Calculated properties

1. Mo2SSe2Te (space group P2_1/m, monoclinic), +2.4% biaxial strain in (001), no Poisson relaxation: r2SCAN+D3(BJ) me* 0.69 m_e
2. BiAsSe2Te, two-dimensional structure, in-plane strain: -2%, biaxial: PBE me* 0.10 m_e
3. ordered Sc0.6In0.4N (space group I4/mmm, tetragonal), +0.75% [001] uniaxial strain: r2SCAN me* 0.35 m_e
4. Sr2TiSnO6 (space group P4/mmm, tetragonal), under an applied pressure of 4 GPa: PBE+U (remark: doubtful) me* 0.84 m_e
5. GaB2As3 (space group Imm2), +1% biaxial strain in the (001) plane, other dimensions held: PBE me* 0.28 m_e
6. titanium orthosilicate (TiSiO4) (space group P-3m1, trigonal): PBE me* 1.22 m_e
7. Ga2AlAs3 (space group Cm, monoclinic): PBE me* 0.04 m_e
8. Bi3SbS3Te3, two-dimensional structure, in-plane strain: -1%, biaxial: PBE me* 0.12 m_e
9. Ba3ZrTi2O9 (space group Pmm2, orthorhombic): r2SCAN me* 0.81 m_e
10. AgCu2Br3 (space group I-4m2, tetragonal): r2SCAN+D4 me* 0.18 m_e
11. PbFe2HfO6 (space group R3, rhombohedral): PBE (remark: doubtful) me* 7.86 m_e
12. ordered Ge0.125Si0.875C (space group P3m1, trigonal), +0.75% [0001] uniaxial strain: GFN1-xTB (tight binding) me* 0.60 m_e
13. Sc2InN3 (space group P-3m1), -2% biaxial strain in the (10-10) plane: r2SCAN+D3(BJ) (remark: doubtful) me* 0.55 m_e
14. CSi2O6 (space group C2, monoclinic): LDA me* 0.55 m_e
15. HfSnTe4 (space group I-4, tetragonal), +2.4% biaxial strain in (001), no Poisson relaxation: PBE me* 0.59 m_e
16. barium titanate (BaTiO3) (space group C222_1, orthorhombic), (001) biaxial strain, ε = +0.8%: PBEsol me* 0.70 m_e [expt.: unstrained BaTiO3 (phase not stated): electron mass 10 m_e (smallest effective mass, slightly oxygen-deficient)]